DFT results

transition state of the gas-phase silylation Cu(dmap)2 + SiH2Cl2 → Cu(SiHCl2)(dmap) + Hdmap, doublet path, step 1 of 2; Hdmap: 1-dimethylamino-2-propanol, dmap: 1-dimethylamino-2-propoxide by ωB97X-D3(BJ) => r(Cu–O) of the scissile bond 1.97 angstrom, Mayer bond order (MBO) of the Cu–O bond cleaved during the reaction 0.97, r(H–Si) of the scissile bond 1.79 angstrom, Mayer bond order (MBO) of the H–Si bond cleaved during the reaction 0.69, Cu-Si internuclear distance for the bond formed in going from reactants to products 3.55 angstrom, Mayer bond order (MBO) of the Cu–Si bond created during the reaction 0.03